Calculated properties

We ran RPBE on r²SCAN geometries on Pt on the W site (Pt$_{W}$) in W$_{2}$C in P$\bar{3}$1m (remark: not checked against measurements) and found that its solution energy (against bulk Pt and bulk W) is 1.34 eV.

We ran r²SCAN+rVV10 on rescaled r²SCAN geometries on interstitial O in V2AlC in P63/mmc (most stable site, O next to 3 Al and 2 V, O taken from H2O with release of H2) (remark: not checked against measurements) and found that its solution energy (without zero-point energy) is -0.96 eV and its solution energy (with zero-point energy from r2SCAN) is -1.17 eV.

We ran optB86b-vdW on r²SCAN geometries on Ni on the Si site (Ni$_{Si}$) in RhSi in Pnma (chemical potentials bounded by the elemental phases or spontaneous vacancy formation, competing compounds not considered) (remark: not checked against measurements) and found that its solution energy (Rh-rich, Ni from bulk Ni) is 1.11 eV and its solution energy (Si-rich, Ni from bulk Ni) is 2.68 eV.

We ran RPBE on r²SCAN geometries on Ga on N's site in TaN in P-62m (rich limits set by the pure elements or spontaneous vacancies, ignoring other compounds) (remark: not checked against measurements; may not be converged with the cell's size) and found that its solution energy (Ta-rich, Ga from bulk Ga) is 5.12 eV and its solution energy (N-rich, Ga from bulk Ga) is 7.09 eV.

When C trapped at a vacancy of B in TiB$_{2}$ in P6/mmm (3 B in the C coordination shell, counting B vacancy formation relative to pure B, C supplied by CH$_{4}$ with loss of H$_{2}$) is calculated with RPBE on rescaled r²SCAN geometries (remark: not checked against measurements), the solution energy (without zero-point energy) is 2.88 eV and the solution energy (with zero-point energy from r2SCAN) is 2.34 eV.

We ran r²SCAN+rVV10 on r²SCAN geometries on an Mo atom inserted into amorphous Ta$_{3}$N$_{5}$ (charge q = +3, E$_{F}$ − E$_{VBM}$ = E$_{g}$/2, mean of the per-cell minimum-energy sites) (remark: not checked against measurements; a learned potential made the glass) and found that its solution energy (against bulk Mo) is -2.02 eV and its solution energy (against a free Mo atom) is -8.01 eV.

We ran PBEsol on r²SCAN geometries on Sb on the B site (Sb$_{B}$) in ZrB$_{2}$ in P6/mmm (chemical potentials bounded by the elemental phases or spontaneous vacancy formation, competing compounds not considered) (remark: not checked against measurements; may not be converged with the cell's size) and found that its solution energy (Zr-rich, Sb from bulk Sb) is 5.73 eV and its solution energy (B-rich, Sb from bulk Sb) is 7.35 eV.

When a Ga interstitial (Ga$_{i}$) in WC in P$\bar{6}$m2 is calculated with optB86b-vdW on r²SCAN geometries (remark: not checked against measurements), the solution energy (against bulk Ga) is 8.11 eV.